First-principles data

| formula | space group | method | result |
|---|---|---|---|
| C10H15N3O4 | Pc, no. 7 | r2SCAN+rVV10 | average net Bader charge per C atom 0.32 e; average net Bader charge per H atom 0.18 e; average net Bader charge per O atom -0.92 e; average net Bader charge per N atom -0.75 e |
| FrY(CO3)2 | C2/c | r2SCAN | calculated minimum vertical gap between the valence and conduction bands 4.75 eV; calculated Eg (with SOC) 4.74 eV; calculated minimum direct band gap with spin-orbit coupling 4.74 eV |